Calculated properties

We ran RPBE on r²SCAN+rVV10 geometries on a shorted capacitor of polar (Pca21) Hf0.5Zr0.5O2 (001) between N-ended HfN(111) electrodes (8 cation planes thick, ordered alloy, rock-salt HfN strained to fit the film, abrupt single-domain model, polarization counted from cubic fluorite) (remark: not checked against measurements; the electrode is strained by up to 5.3%; an electrode reconstructed; sensitive to spin) and found that its E⊥ in the film (normal to the film plane, negative if opposing P) is -3.6 MV/cm.

We ran LDA on r²SCAN+rVV10 geometries on a short-circuited capacitor of wurtzite Al0.67Sc0.33N (0001) between a Pt(111) bottom electrode and an Au(111) top electrode (8 cation planes thick, ordered alloy with zigzag chains of the rarer cation, fcc Pt and fcc Au strained to fit the film, abrupt single-domain model, polarized away from the top interface) (remark: not checked against measurements) and found that its E⊥ in the film (normal to the film plane, negative if opposing P) is -1.0 MV/cm.

When a shorted MIM capacitor with a wurtzite Al0.86Sc0.14N(0001) dielectric and Ir(111) electrodes (thickness 8 cation planes, cation-ordered alloy (zigzag chains of the less abundant cation), fcc-Ir strained in plane to the ferroelectric, atomically sharp interfaces, monodomain) is calculated with PBEsol on r²SCAN+rVV10 geometries (remark: not checked against measurements), the E⊥ in the film (normal to the film plane, negative if opposing P) is 1.7 MV/cm.

We ran TASK on r²SCAN+rVV10 geometries on a shorted capacitor of polar (Pca21) ZrO2 (001) between W(110) electrodes (8 cation planes thick, bcc W strained to fit the film, abrupt single-domain model, polarization counted from cubic fluorite) (remark: not checked against measurements) and found that its E⊥ in the film (normal to the film plane, negative if opposing P) is 2.1 MV/cm.

When a shorted capacitor of polar (Pca21) ZrO2 (001) between Mo(110) electrodes (8 cation planes thick, bcc Mo strained to fit the film, abrupt single-domain model, polarization counted from cubic fluorite) is calculated with PBEsol on r²SCAN+rVV10 geometries (remark: not checked against measurements), the E⊥ in the film (normal to the film plane, negative if opposing P) is -0.1 MV/cm.

When a ferroelectric Pca2_1 ZrO2(001) film sandwiched between Ta-terminated TaN(111) electrodes under short-circuit conditions (film thickness 8 cation planes, misfit strain taken up by rock-salt TaN, sharp interfaces, no domain walls, P measured from cubic fluorite) is calculated with LDA on r²SCAN+rVV10 geometries (remark: not checked against measurements; an electrode reconstructed), the E⊥ in the film (normal to the film plane, negative if opposing P) is 3.9 MV/cm.

We ran PBEsol on r²SCAN+rVV10 geometries on a short-circuited Ti(0001)/HfO2(001)/Ti(0001) capacitor with a polar Pca2_1 film (t = 8 cation layers, hcp Ti strained to film, monodomain, abrupt interfaces, P = 0 for cubic fluorite) (remark: not checked against measurements) and found that its E⊥ in the film (normal to the film plane, negative if opposing P) is -1.2 MV/cm.

We ran PBEsol on r²SCAN+rVV10 geometries on a shorted capacitor of polar (Pca21) Hf0.5Zr0.5O2 (001) between Mo(110) electrodes (8 cation planes thick, ordered alloy, bcc Mo strained to fit the film, single domain, polarization counted from cubic fluorite, with In in place of all the outermost cations and 1/2 O removed for each outermost cation at its top interface, polarized away from the top interface) (remark: not checked against measurements; an interface reacted) and found that its E⊥ in the film (normal to the film plane, negative if opposing P) is -10.0 MV/cm.

We ran LDA on r²SCAN+rVV10 geometries on a shorted capacitor of wurtzite Al0.67Sc0.33N (0001) on Pt(111) and under Zr-ended ZrN(111) (8 cation planes thick, ordered alloy with zigzag chains of the rarer cation, fcc Pt and rock-salt ZrN strained to fit the film, abrupt single-domain model, polarized toward the top interface) (remark: not checked against measurements; a band edge may be pinned at the Fermi level) and found that its E⊥ in the film (normal to the film plane, negative if opposing P) is -6.7 MV/cm.

When a short-circuited VN(111)/Al0.86B0.14N(0001)/VN(111) capacitor with a wurtzite film and N-terminated electrodes (8-cation-layer film, minority cations ordered in zigzag chains, rocksalt VN electrodes strained to the film lattice, monodomain) is calculated with RPBE on r²SCAN+rVV10 geometries (remark: not checked against measurements; an electrode reconstructed; an interface reacted; sensitive to spin), the E⊥ in the film (normal to the film plane, negative if opposing P) is -1.1 MV/cm.

We ran RPBE on r²SCAN+rVV10 geometries on a short-circuited TiN(111)/Al0.67Sc0.33N(0001)/TiN(111) capacitor with a wurtzite film and Ti-terminated electrodes (8 cation planes thick, ordered alloy with zigzag chains of the rarer cation, rock-salt TiN strained to fit the film, abrupt single-domain model, with 1 N removed and 1 O added for each outermost cation at its top interface, polarized toward the top interface) (remark: not checked against measurements; the electrode is strained by up to 5.6%; a band edge is near the Fermi level in r2SCAN+rVV10, so carriers may spill into the film) and found that its E⊥ in the film (normal to the film plane, negative if opposing P) is -2.1 MV/cm.

We ran TASK on r²SCAN+rVV10 geometries on a shorted capacitor of polar (Pca21) Hf0.5Zr0.5O2 (111) between Ir(111) electrodes (6 cation planes thick, ordered alloy, fcc Ir strained to fit the film, abrupt single-domain model, polarization counted from cubic fluorite, with 1/2 O added and 1/2 H added for each outermost cation at its top interface, polarized away from the top interface) (remark: not checked against measurements) and found that its E⊥ in the film (normal to the film plane, negative if opposing P) is -2.2 MV/cm.

When a short-circuited capacitor of wurtzite Al0.67Sc0.33N (0001) between a Mo(110) bottom electrode and a W(110) top electrode (8 cation planes thick, ordered alloy with zigzag chains of the rarer cation, bcc Mo and bcc W strained to fit the film, abrupt single-domain model, polarized away from the top interface) is calculated with PBEsol on r²SCAN+rVV10 geometries (remark: not checked against measurements), the E⊥ in the film (normal to the film plane, negative if opposing P) is 2.4 MV/cm.

We ran r²SCAN+rVV10 on a ferroelectric Pca2_1 Hf0.5Zr0.5O2(001) film sandwiched between Ti-terminated TiN(111) electrodes under short-circuit conditions (8 cation planes thick, ordered alloy, rock-salt TiN strained to fit the film, abrupt single-domain model, polarization counted from cubic fluorite, with Ta in place of all the outermost cations and 1/2 O added for each outermost cation at its top interface, polarized toward the top interface) (remark: not checked against measurements) and found that its E⊥ in the film (normal to the film plane, negative if opposing P) is 1.3 MV/cm.